DFT results

Compound; Space group; System; Method; Nearest-neighbor Hf-O distance (charge state +3) [angstrom]; Distance of the Hf atom from the lattice site, charge +3 [angstrom]; Nearest-neighbor Hf-O distance (charge state -1) [angstrom]; Distance of the Hf atom from the lattice site, charge -1 [angstrom]
ferroelectric LiTaO3; R3c; hafnium-on-tantalum substitution (Hf_Ta); HSE06; 1.92; 0.34; 2.01; 0.01